Simulation summary

Compound, Symmetry, System, Method, Remark, "b(⁹¹Zr) (axial hf coupling, A∥ = a + 2b) [MHz]"
monoclinic ZrO2, P21/c, "interstitial F next to interstitial H, charge -1, spin 1/2, about C1 symmetry, nucleus: Zr with 7 O at 2.08 to 2.27 Å, 3.24 Å from the atom with the most spin", r2SCAN on HSE06 geometries, "hardly checked against measurements for such a metal; this charge is never the stable one; the orbital term is left out, and may be large; the isotropic part lacks core polarization; in a test radical the isotropic part was over 25% off the all-electron value", -5.04